Pb3ZrSn2O9 in Cm; r²SCAN; mean distance from the Sn site to its first shell of neighbours: 2.063 Å
Sn5Si4C3 in Pm, same cell size and shape as Ge5Si4C3; r²SCAN (remark: doubtful: the result may have an error that comes from the set-up or the analysis); mean distance from the Sn site to its first shell of neighbours: 2.241 Å
SnSTe in P2/m; r²SCAN+rVV10; mean distance from the Sn site to its first shell of neighbours: 2.631 Å
MnBSn in P2_1/m; r²SCAN; mean distance from the Sn site to its first shell of neighbours: 2.344 Å